According to r²SCAN, CeSnOS2 (P4/nmm) has an unscreened free-carrier plasma energy ħω_p of 3.14 eV, a smallest principal Drude plasma energy ħω_p of 0.51 eV, an energy of the lowest plasmon mode of 16.02 eV, an opaque-surface solar absorptance α_sol of 63 %, a T_vis of a 10 nm film of 55 % and a hyperbolic bandwidth of 0.71 eV.

According to r²SCAN, CeMgPd (P6̄2m, #189) has an unscreened free-carrier plasma energy ħω_p of 2.83 eV, a smallest principal Drude plasma energy ħω_p of 2.60 eV, an energy of the lowest plasmon mode of 10.66 eV, a negative of the ratio of the real to the imaginary part of the permittivity at 633 nm of 0.55, an opaque-surface solar absorptance α_sol of 40 % and a T_vis of a 10 nm film of 34 %.

According to r²SCAN, TiPt₅Sb (P4/mmm, #123) has an unscreened free-carrier plasma energy ħω_p of 3.29 eV, an energy of the lowest plasmon mode of 21.86 eV and a hyperbolic bandwidth of 0.00 eV.